Calculated properties

With LDA, we obtain for ZrTiAu2In4 (Cmmm) (remark: doubtful: it includes the strain energy of another functional's geometry) a ΔE_mix vs. P4/mmm TiAuIn2 and P4/mmm ZrAuIn2 of 5.692 meV per atom.